Calculated properties

amorphous In-Ga oxide (In:Ga = 2:1), O atom (bonded to 3 In and 1 Ga; 3.99 Å from the defect) (the lower in coupling of 2 such) at interstitial H (charge -1; as H on metal; nearest metals Ga at 1.6 Å, In at 2.5 Å, In at 2.8 Å, In at 3.0 Å and Ga at 3.2 Å) by HSE06 on r2SCAN geometries (remark: such values missed their lab check; a learned potential made the glass; usually not the lowest form at this charge) => quadrupole coupling C_Q of ¹⁷O -3.08 MHz